First-principles data

Task: estimate the optPBE-vdW result for NaLuPo2 (space group R-3m).
Answer: hole effective mass m_h* harmonically averaged over directions 0.198 m₀

Task: estimate the DFT (PBEsol) result for Li6AsPS2Se6 (space group Cm).
Answer: hole effective mass m_h* harmonically averaged over directions 0.975 m₀ and energy of mixing ΔE_mix (reference states: Li3PSSe3 and Li3AsSSe3, both in space group Cm) 0.348 meV per atom